Calculated properties

According to rev-vdW-DF2, an ultrathin sheet of SnSSe (two layers, parallel, Se over Sn) (remark: doubtful) has an IP of 6.59 eV.

According to PET-OMat-S (machine-learned potential), Ru4CuNi in P-3m1 (1 + 1 superlattice) has a B_0 of 228 GPa.

According to GGA-PBEsol, SiGe in Pmma (4 + 4 superlattice) has a theoretical bandgap of 0.25 eV. In the lab, Si0.5Ge0.5 (alloy, amorphous) shows an optical gap of 1.45 eV (film, hydrogenated a-Si,Ge:H, about 50 at.% Ge, glow discharge, Tauc plot).

According to GGA-PBEsol, RuPtNi2Si4 in Pm has an average distance d_avg from Si to the 6 nearest atoms of 2.413 Å.

At the PET-OMat-S (machine-learned potential) level, PdPtGeSi in Pm (1 + 1 superlattice) shows a formation energy of -0.53 eV per atom.

At the GGA-PBEsol level, PdPtTe2 in P21/m shows an average distance d_avg from Pt to the 6 nearest atoms of 2.646 Å.

At the DFT-LDA level, HfZrC2 in P-6m2 shows a cell volume per atom of 12.2 A^3/atom.

At the MACE-MPA-0 (machine-learned potential) level, Sb3AlP4 in Pmm2 shows a cell volume per atom of 22.8 A^3/atom.

At the revPBE level, TiGeSi in F222 shows a formation energy of -0.43 eV per atom.

According to GGA-PBEsol, InGaAl2As3Sb in P21 (2 + 2 superlattice) has a hole effective mass m_h* harmonically averaged over directions of 0.117 m_0.

According to DFT-LDA, HfTiCN in P3m1 (1 + 1 superlattice) has a N(E) within ~0.4 eV of E_F of 0.378 states/eV per atom.

At the GGA-PBEsol level, Nb2NO in R-3m shows a formation energy of -1.42 eV per atom.

At the SCAN level, an ultrathin sheet of GeC (two layers, parallel, C over C) shows a CBM depth below vacuum of 3.34 eV.

At the r²SCAN level, Pb2Cd2Se2TeS in Pm (1 + 1 superlattice) shows a cell volume per atom of 27.4 A^3/atom.

At the DFT-LDA level, NiPtAg2Cu4 in P4/mmm (2 + 2 superlattice) (remark: doubtful: it includes the strain energy of another functional's geometry) shows a formation energy of 0.07 eV per atom.

At the GGA-PBEsol level, LiNbNCl in P-6m2 shows a cell volume per atom of 13.2 A^3/atom.